Compound  Space group  System  Theory  Result
monoclinic BiSbTe3  C2/m, no. 12  sheet, thickness 1 layer  PBE+D3(BJ)  average nearest-neighbor distance ⟨d_NN⟩ 3.024 angstrom; separation of the outermost nuclei along the surface normal 7.509 angstrom; a 4.287 angstrom; unit-cell edge length b 7.435 angstrom
monoclinic CoPtSi2(001) surface  P21, no. 4  9.4 Å thick layer  DFT-PBEsol  average nearest-neighbor distance ⟨d_NN⟩ 2.336 angstrom; extent of the slab's atomic coordinates along the surface normal 8.403 angstrom; shortest interatomic distance 2.268 angstrom
orthorhombic W3Mo(010) surface  Cmmm, no. 65  8.9 Å thick layer  DFT (LDA)  average nearest-neighbor distance ⟨d_NN⟩ 2.654 angstrom; extent of the slab's atomic coordinates along the surface normal 6.534 angstrom; shortest interatomic distance 2.641 angstrom
rhombohedral FePt2Ni4(11-20) surface  R-3m, no. 166  4.0 Å thick layer  DFT-PBE  average nearest-neighbor distance ⟨d_NN⟩ 2.429 angstrom; extent of the slab's atomic coordinates along the surface normal 2.738 angstrom; shortest interatomic distance 2.243 angstrom
rhombohedral ZrTaCN(11-20) surface  R3m, no. 160  4.8 Å thick layer  DFT-PBE  average nearest-neighbor distance ⟨d_NN⟩ 2.162 angstrom; extent of the slab's atomic coordinates along the surface normal 3.272 angstrom; shortest interatomic distance 2.104 angstrom
orthorhombic GeS  -  sheet, thickness 1 layer  rev-vdW-DF2  average nearest-neighbor distance ⟨d_NN⟩ 2.413 angstrom; separation of the outermost nuclei along the surface normal 2.587 angstrom; a 3.632 angstrom
MnP-type WP(100) surface  -  11.5 Å thick layer  DFT-PBE  average nearest-neighbor distance ⟨d_NN⟩ 2.461 angstrom; extent of the slab's atomic coordinates along the surface normal 10.37 angstrom; shortest interatomic distance 2.426 angstrom
trigonal CdZnTe2(11-20) surface  P3m1, no. 156  8.8 Å thick layer  DFT-r2SCAN  average nearest-neighbor distance ⟨d_NN⟩ 2.656 angstrom; extent of the slab's atomic coordinates along the surface normal 7.434 angstrom; shortest interatomic distance 2.577 angstrom
orthorhombic PtAgCu2(110) surface  Pmm2, no. 25  8.8 Å thick layer  DFT-r2SCAN  average nearest-neighbor distance ⟨d_NN⟩ 2.588 angstrom; extent of the slab's atomic coordinates along the surface normal 6.986 angstrom; shortest interatomic distance 2.555 angstrom
trigonal Cd3Zn3TeS2Se3(10-10) surface  P31m, no. 157  12.6 Å thick layer  DFT-PBE  average nearest-neighbor distance ⟨d_NN⟩ 2.449 angstrom; extent of the slab's atomic coordinates along the surface normal 10.92 angstrom; shortest interatomic distance 2.273 angstrom
Ag(110) surface  -  10.0 Å thick layer  DFT-PBEsol  average nearest-neighbor distance ⟨d_NN⟩ 2.806 angstrom; extent of the slab's atomic coordinates along the surface normal 8.429 angstrom; shortest interatomic distance 2.794 angstrom
monoclinic Hf3ZrSe7Te  Cm, no. 8  sheet, number of layers: 2  PBE+D3(BJ)  average nearest-neighbor distance ⟨d_NN⟩ 2.680 angstrom; separation of the outermost nuclei along the surface normal 9.709 angstrom; mean interlayer distance 6.197 angstrom
orthorhombic Ni2GeSi(110) surface  Pmm2, no. 25  9.1 Å thick layer  DFT-PBE  average nearest-neighbor distance ⟨d_NN⟩ 2.347 angstrom; extent of the slab's atomic coordinates along the surface normal 7.257 angstrom; shortest interatomic distance 2.286 angstrom
ilmenite-type MgSnO3  R-3  (0001) surface, 9.3 Å film  DFT (LDA)  average nearest-neighbor distance ⟨d_NN⟩ 1.974 angstrom; extent of the slab's atomic coordinates along the surface normal 7.547 angstrom; shortest interatomic distance 1.883 angstrom
HfRh3  Pm-3m  (111) surface, 4.5 Å film  DFT-PBE  average nearest-neighbor distance ⟨d_NN⟩ 2.652 angstrom; extent of the slab's atomic coordinates along the surface normal 2.148 angstrom; shortest interatomic distance 2.652 angstrom
Al2CTe  R3m  (11-20) surface, 5.4 Å film  DFT-PBEsol  average nearest-neighbor distance ⟨d_NN⟩ 2.091 angstrom; extent of the slab's atomic coordinates along the surface normal 4.516 angstrom; shortest interatomic distance 1.861 angstrom
monoclinic Ag3SnP7(010) surface  P21/m, no. 11  5.5 Å thick layer  DFT-PBEsol  average nearest-neighbor distance ⟨d_NN⟩ 2.280 angstrom; extent of the slab's atomic coordinates along the surface normal 4.314 angstrom; shortest interatomic distance 2.171 angstrom
trigonal Zn2SeTe(11-20) surface  P3m1, no. 156  10.3 Å thick layer  DFT-PBEsol  average nearest-neighbor distance ⟨d_NN⟩ 2.454 angstrom; extent of the slab's atomic coordinates along the surface normal 8.952 angstrom; shortest interatomic distance 2.363 angstrom
TiTa3NbC5  Imm2  (010) surface, 8.9 Å film  DFT-PBE  average nearest-neighbor distance ⟨d_NN⟩ 2.137 angstrom; extent of the slab's atomic coordinates along the surface normal 6.796 angstrom; shortest interatomic distance 2.048 angstrom
tetragonal Si3C2Ge(100) surface  I-4m2, no. 119  9.7 Å thick layer  DFT-r2SCAN  average nearest-neighbor distance ⟨d_NN⟩ 1.951 angstrom; extent of the slab's atomic coordinates along the surface normal 9.505 angstrom; shortest interatomic distance 1.808 angstrom
ZrO2  Pca21  (100) surface, 7.9 Å film  DFT-PBEsol  average nearest-neighbor distance ⟨d_NN⟩ 2.019 angstrom; extent of the slab's atomic coordinates along the surface normal 7.161 angstrom; shortest interatomic distance 2.013 angstrom
hexagonal ZrTe(11-20) surface  P-6m2, no. 187  15.2 Å thick layer  DFT-PBE  average nearest-neighbor distance ⟨d_NN⟩ 2.908 angstrom; extent of the slab's atomic coordinates along the surface normal 13.98 angstrom; shortest interatomic distance 2.865 angstrom
hexagonal AuAg(11-20) surface  P-6m2, no. 187  8.7 Å thick layer  DFT-PBE  average nearest-neighbor distance ⟨d_NN⟩ 2.817 angstrom; extent of the slab's atomic coordinates along the surface normal 7.242 angstrom; shortest interatomic distance 2.748 angstrom
monoclinic WMoS2Se2  Cm, no. 8  sheet, thickness 1 layer  r2SCAN+D3(BJ)  average nearest-neighbor distance ⟨d_NN⟩ 2.445 angstrom; separation of the outermost nuclei along the surface normal 3.357 angstrom; a 3.233 angstrom; unit-cell edge length b 5.602 angstrom